Simulation summary

Calculations on a surface Ga atom (bonded to 3 N, and to N of the adsorbate; level with the adsorbate-free surface's top heavy atom) beside intact adsorbed pyridine on bare GaN (10-10) substrate (coverage = 1.01/nm2) with r2SCAN ΔSCF on r2SCAN+rVV10 geometries (remark: its lab check passed, but had no case like this) yield a Ga 2p3/2 CLS relative to the substrate component of 0.33 eV, a Ga 2p3/2 initial-state shift vs. the substrate line of 0.21 eV and a screening component of the substrate-referenced gallium 2p3/2 binding-energy shift of 0.12 eV.